First-principles data

r²SCAN ΔSCF on r²SCAN+rVV10 geometries predicts that a surface Zr atom (bonded to 6 O, and to Br of the adsorbate; 0.8 Å below the adsorbate-free surface's top heavy atom) beside reacted Br2 (split into Br (on Zr) and Br (on O and Zr)) on clean m-ZrO2(-111) (surface coverage 0.75 nm⁻²) (remark: its lab check passed, but had no case like this; other products may be lower; less sure for a transition metal in a compound) has a ΔEB(Zr 3d5/2) relative to the substrate line of -0.10 eV, an initial-state part of BE(Zr 3d5/2) − BE(substrate Zr 3d5/2) of -0.15 eV and a final-state relaxation term in BE(Zr 3d5/2) − BE(substrate Zr 3d5/2) of 0.05 eV. PBEsol ΔSCF on r²SCAN+rVV10 geometries gives a Zr atom (in C11H24N3Zr; bonded to 3 N and 5 C, and to O of the surface) of reacted ZrCp(NMe2)3 (turned into C11H24N3Zr (with H from the slab, on O)) on dimer-reconstructed Si0.5Ge0.5(100) bearing OH on Si and H on Ge in all dimers, in an alternating left-right pattern along the row (surface coverage 0.82 nm⁻²) (remark: not checked against measurements; one random arrangement of the alloy; other products may be lower; less sure, as electrons probably drifted into a level that the hole pulls down; less sure for a transition metal in a compound) a Zr 3d5/2 chemical shift relative to Zr bonded to 3 N and 5 C in gaseous cyclopentadienyltris(dimethylamido)zirconium of -0.36 eV. r²SCAN ΔSCF on r²SCAN+rVV10 geometries gives a Zr atom (in Cl3Zr; bonded to 3 Cl, and to 3 O of the surface) of the adsorbed product of the step O-H* + ZrCl4 → O-ZrCl3* + HCl on hydroxylated hexagonal La2O3(0001), with 10.0 OH per nm² (coverage 0.83 per nm²) (remark: not checked against measurements; one of several forms of this termination; the surface is metastable, as it has a lower form; the product may have lower forms; a little less sure, as it converged slowly; less sure for a transition metal in a compound) a Zr 3d5/2 CLS relative to Zr coordinated to 4 Cl in an isolated ZrCl4 molecule of -3.85 eV and a Zr 3d5/2 core-level shift minus its initial-state part, relative to Zr bonded to 4 Cl in gas-phase ZrCl4 of -1.10 eV. HSE06 ΔSCF on r²SCAN+rVV10 geometries predicts that a Zr atom (bonded to 4 Cl, and to 2 F of the surface) of intact adsorbed ZrCl4 on 2×1-reconstructed Si(100) slab with both atoms of every dimer singly F-terminated (surface coverage 0.85 nm⁻²) (remark: not checked against measurements; at best metastable, as a reacted form is lower; less sure, as electrons probably drifted into a level that the hole pulls down; less sure for a transition metal in a compound) has a Zr 3d5/2 CLS relative to Zr coordinated to 4 Cl in an isolated ZrCl4 molecule of -0.94 eV. PBEsol ΔSCF on r²SCAN+rVV10 geometries predicts that a Zr atom (in C6H18N3Zr; bonded to 3 N, and to 3 N of the surface) of the adsorbed product of the step N-H* + Zr(NMe2)4 → N-Zr(NMe2)3* + HNMe2 on TiN(111) with a complete NH monolayer at the would-be N positions (surface coverage 1.08 nm⁻²) (remark: not checked against measurements; an idealized termination; the product may have lower forms; less sure for a transition metal in a compound) has a core-level Zr 3d5/2 binding-energy shift (relative to Zr bonded to 4 N in gaseous Zr(NMe2)4, after adding the adsorbate-free surface's work function) of -2.06 eV. HSE06 ΔSCF on r²SCAN+rVV10 geometries predicts that a Zr atom (in Cl2Zr; bonded to 2 Cl, and to 3 O of the surface) of the adsorbed product of the step O-H* + O-ZrCl3* → (O)2ZrCl2* + HCl (earlier: ZrCl4 binds at O-H and loses Cl as HCl) on hydroxylated α-Al2O3(0001) slab carrying 15.3 bridging OH groups per square nanometer of surface (surface coverage 0.73 nm⁻²) (remark: not checked against measurements; the product may have lower forms; less sure for a transition metal in a compound) has a Zr 3d5/2 CLS relative to Zr coordinated to 4 Cl in an isolated ZrCl4 molecule of -3.40 eV. PBEsol ΔSCF on r²SCAN+rVV10 geometries predicts that a Zr atom (bonded to 4 N, and to Ni and Si of the surface) of intact adsorbed Zr(NMe2)4 on bare (010) surface of NiSi (space group Pnma, b < a and b < c) (surface coverage 0.44 nm⁻²) (remark: not checked against measurements; the thin slab distorts; the surface is metastable, as it has a lower form; partly dissociated, with a bond stretched by over 18%; less sure for a transition metal in a compound) has a core-level Zr 3d5/2 binding-energy shift (relative to Zr bonded to 4 N in gaseous Zr(NMe2)4, after adding the adsorbate-free surface's work function) of 0.09 eV. r²SCAN ΔSCF on r²SCAN+rVV10 geometries predicts that a Zr atom (bonded to 4 N, and to 2 O of the surface) of intact adsorbed Zr(NMe2)4 on clean m-HfO2(-111) (surface coverage 0.76 nm⁻²) (remark: not checked against measurements; less sure for a transition metal in a compound) has a Zr 3d5/2 CLS relative to Zr bonded to 4 N in gaseous TDMAZ of 0.57 eV, an initial-state part of the Zr 3d5/2 shift (relative to Zr bonded to 4 N in gaseous Zr(NMe2)4) of 1.44 eV and a final-state (screening) part of the Zr 3d5/2 shift (relative to Zr bonded to 4 N in gaseous Zr(NMe2)4) of -0.87 eV.